## Hf1 N3 Y2 in Fddd, No. 70, dilute-limit O incorporation
r2SCAN meta-GGA results
ΔH_sol(O on N site): -5.89 eV
enthalpy of solution of O substituting for N at the solubility limit: 0.70 eV
misfit volume of substitutional oxygen on the nitrogen sublattice: -0.8 Å³

## Cs6 O21 Pb6 Si2 Ti4 in P3̄1m, No. 162, Ba replacing Cs
the study of a defect (r2SCAN, against HSE06's band edges, with one trapped carrier's self-interaction removed) results
mid-gap defect formation energy in the most favourable chemical-potential limit: 0.18 eV